With r²SCAN, we obtain for aluminum diboride (AlB₂) (P6/mmm, #191) a DOS at EF of 0.117 states/eV per atom. With GGA-PBEsol, we obtain for TiZrH₄ (C2/m, #12) (biaxially strained by -3% in the (001) plane, cell otherwise fixed) a DOS at EF of 0.243 states/eV per atom, a total energy per atom referenced to zero strain of 14.83 meV atom⁻¹ and a mean in-plane normal stress in the tension-positive convention of -10.62 GPa. With RPBE, we obtain for NbTaC₂ (P6̄m2, #187) (at p = 3 GPa) a DOS at EF of 0.372 states/eV per atom and a mean Fermi velocity ⟨vF⟩ of 5.324 10⁵ m/s. With r²SCAN, we obtain for Ga2S3 (R-3c) (on the lattice of In2S3) a DOS at EF of 0.013 states/eV per atom. Calculations on Ge3C (R3m) with DFT-LDA yield a DOS at EF of 0.141 states/eV per atom. Calculations on tantalum carbide (TaC) (Fm3̄m, #225) (in the unit cell of ZrC) with GGA-PBE yield a DOS at EF of 0.385 states/eV per atom and a mean Fermi velocity ⟨vF⟩ of 8.526 10⁵ m/s. Calculations on ZrPbS (P4/nmm) (-1.5% biaxial strain in the (001) plane) with GGA-PBE yield a DOS at EF of 0.391 states/eV per atom and a mean in-plane normal stress in the tension-positive convention of -3.052 GPa. With TPSS, we obtain for TlIr₂Ge₂ (P3̄m1, #164) a DOS at EF of 0.239 states/eV per atom.